Simulation summary

Ba<sub>2</sub>Zr<sub>5</sub>N<sub>8</sub> (barium zirconium nitride) (space group Cm, No. 8), (20-1) facet by DFT-r2SCAN (remark: may be polar) => surface energy 0.96 J/m^2
Si<sub>9</sub>O<sub>2</sub>N<sub>6</sub> (001) (space group P2<sub>1</sub>, No. 4) by DFT-r2SCAN (remark: may be polar) => surface energy 1.58 J/m^2
BaCuSi (space group P63/mmc), (10-12) surface by DFT-r2SCAN => surface energy 0.65 J/m^2
GdAg12Cd11ZnGa11Te36 (space group Cm), (001) surface by r2SCAN+rVV10 (remark: may be polar) => surface energy 0.40 J/m^2